DFT results

reaction of adsorbed N(CH3)2 with adsorbed H2O to form adsorbed HN(CH3)2 and OH on Mo(321) | optB88-vdW//rev-vdW-DF2 (remark: the same calculation in rev-vdW-DF2 missed its lab check) | activation energy relative to the separately adsorbed reactants 0.60 eV
reaction Ir(acac)* + H* → Ir* + Hacac* on Si-terminated IrSi(011) (axes b < a < c), Hacac: acetylacetone (enol), acac: acetylacetonate | rev-vdW-DF2 (remark: this method missed its lab check) | activation energy relative to the separately adsorbed reactants 1.53 eV